{"formula": "a free-standing (-101) film of 6 cation layers cut from monoclinic (P21/c) Hf0.5Zr0.5O2", "case": "Hf and Zr in alternate planes, bare", "xc": "r2SCAN+rVV10", "remark": "not checked against measurements", "surface stress along the cell's 5.21 Å edge (positive if tensile) [N/m]": -3.73, "surface stress perpendicular to the cell's 5.21 Å edge (positive if tensile) [N/m]": 1.47, "magnitude of the shear surface stress along the cell's 5.21 Å edge [N/m]": 0.02}
{"formula": "slab model of the antipolar orthorhombic Pbca HfO2 (001) surface (free-standing, 6 cation layers)", "case": "indexed on a 10.0 × 5.2 × 5.0 Å cell, with 2 H2O taken up on each face per 52 Å² cell", "xc": "r2SCAN+rVV10", "remark": "not checked against measurements", "surface stress along the cell's 5.21 Å edge (positive if tensile) [N/m]": 0.03, "surface stress perpendicular to the cell's 5.21 Å edge (positive if tensile) [N/m]": 0.97, "magnitude of the shear surface stress along the cell's 5.21 Å edge [N/m]": 0.01}